Simulation summary

| Crystal | Symmetry | Functional | Result | observed |
|---|---|---|---|---|
| BrCl₃Na₄ | Pm-3m, #221 | r²SCAN | crystal density 2.517 g/cm^3; average nearest-neighbour interatomic distance 2.842 angstrom; a-axis lattice constant 5.683 angstrom; avg. distance from Br to its 6 NNs 2.842 angstrom; avg. distance from Cl to its 6 NNs 2.842 angstrom | - |
| CuGaSTe | I2₁2₁2₁, #24 | r²SCAN | crystal density 5.348 g/cm^3; average nearest-neighbour interatomic distance 2.397 angstrom; a-axis lattice constant 5.654 angstrom; b-axis lattice constant 5.713 angstrom; c lattice constant 11.26 angstrom; average distance from the Cu site to its 4 nearest neighbors 2.450 angstrom | - |
| NiS₂ (nickel disulfide) | P-3m1, #164 | r2SCAN+D3(BJ) | crystal density 4.384 g/cm^3; average nearest-neighbour interatomic distance 2.250 angstrom; a-axis lattice constant 3.345 angstrom; average distance from the S site to its 3 nearest neighbors 2.250 angstrom | NiS2 (Pa-3): density = 4.45 g/cm³ (pycnometry) |
| HgSn2ZnS4 | C2/m | PBEsol | crystal density 6.131 g/cm^3; average nearest-neighbour interatomic distance 2.488 angstrom; a-axis lattice constant 13.48 angstrom; b-axis lattice constant 3.927 angstrom; c lattice constant 6.509 angstrom; ∠(a, c) of the conventional cell 96.62 deg | - |
| Be₃MgO₄ | P6₃mc, #186 | r²SCAN | crystal density 2.989 g/cm^3; average nearest-neighbour interatomic distance 1.689 angstrom; a-axis lattice constant 5.732 angstrom; c lattice constant 4.504 angstrom; avg. distance from Be to its 4 NNs 1.679 angstrom; avg. distance from Mg to its 4 NNs 1.916 angstrom | - |
| Au₂Ga₂GdSr | P-3m1, #164 | PBEsol | crystal density 9.604 g/cm^3; average nearest-neighbour interatomic distance 2.839 angstrom; a-axis lattice constant 4.572 angstrom; c lattice constant 7.433 angstrom; average distance from the Gd site to its 12 nearest neighbors 3.063 angstrom | - |
| BaCaP₂Zn | Cmc2₁, #36 | r²SCAN | crystal density 4.069 g/cm^3; average nearest-neighbour interatomic distance 2.708 angstrom; a-axis lattice constant 4.220 angstrom; b-axis lattice constant 16.86 angstrom; c lattice constant 6.989 angstrom; average P-site bond length (first coordination sphere) 2.842 angstrom | - |
| HfTi₃Zn₄ | I4/mmm, #139 | r²SCAN | crystal density 7.621 g/cm^3; average nearest-neighbour interatomic distance 2.780 angstrom; a-axis lattice constant 5.852 angstrom; c lattice constant 7.426 angstrom; avg. distance from Ti to its 12 NNs 2.829 angstrom; avg. distance from Hf to its 12 NNs 2.829 angstrom | - |
| As₂PbSi | I-42d, #122 | r²SCAN | crystal density 6.346 g/cm^3; average nearest-neighbour interatomic distance 2.523 angstrom; a-axis lattice constant 6.924 angstrom; c lattice constant 8.408 angstrom; average distance from the Pb site to its 4 nearest neighbors 3.040 angstrom | - |
| Ge₅S₂Se₂Te | R3m, #160 | PBEsol | crystal density 5.469 g/cm^3; average nearest-neighbour interatomic distance 2.656 angstrom; a-axis lattice constant 3.911 angstrom; c lattice constant 49.00 angstrom; average distance from the Ge site to its 6 nearest neighbors 2.796 angstrom | - |
| CaSnTi2O6 | Amm2 | r²SCAN | crystal density 4.529 g/cm^3; average nearest-neighbour interatomic distance 1.949 angstrom; a-axis lattice constant 3.721 angstrom; b-axis lattice constant 7.512 angstrom; c lattice constant 9.196 angstrom; average distance from the Sn site to its 4 nearest neighbors 2.245 angstrom | - |
| Ti2Hf3CN4 | P-6m2 | PBEsol | crystal density 10.46 g/cm^3; average nearest-neighbour interatomic distance 2.229 angstrom; a-axis lattice constant 3.027 angstrom; c lattice constant 13.98 angstrom; average distance from the Hf site to its 6 nearest neighbors 2.258 angstrom | - |